First-principles data

r²SCAN on HSE06 geometries run on bixbyite In2O3, substitutional Mo on the In site adjacent to substitutional Si on the In site, charge +2, spin 1, on the In site with 6 O at a mean 2.19 Å and the In site with 6 O at a mean 2.19 Å, about C1 symmetry, nucleus: In with 6 O at 2.16 to 2.33 Å, 3.41 Å from the atom with the most spin (remark: the isotropic part lacks core polarization) finished: Fermi contact hyperfine parameter a of ¹¹⁵In = 127 MHz, anisotropic ¹¹⁵In hyperfine interaction constant b (A∥ = a + 2b) = 1.40 MHz
PBEsol on HSE06 geometries run on zinc blende InP [No. 216], antisite P on the In sublattice adjacent to antisite P on the In sublattice, charge -1, spin 1/2, about C1 symmetry, nucleus: In with 4 P at 2.55 to 2.58 Å, 4.41 Å from the atom with the most spin (remark: this charge is never the stable one; the isotropic part lacks core polarization) finished: Fermi contact hyperfine parameter a of ¹¹⁵In = 152 MHz, anisotropic ¹¹⁵In hyperfine interaction constant b (A∥ = a + 2b) = 7.14 MHz